Calculated properties

Task: estimate the r²SCAN result for sulfur incorporated on the phosphorus sublattice in CsAgPSe3 [P21/c, #14] (1 in every 4 substituted).
Answer: a 6.848 angstrom, cell parameter along the b axis 12.70 angstrom, lattice constant c 10.56 angstrom, avg. dopant–NN distance (4 neighbors) 2.436 angstrom and change in average atomic volume 1.002 %

Q: What does r²SCAN give for CuInTe2 (copper indium telluride) [Pmn21, #31]?
A: The a is 4.424 angstrom, the cell parameter along the b axis is 8.872 angstrom and the lattice constant c is 6.210 angstrom.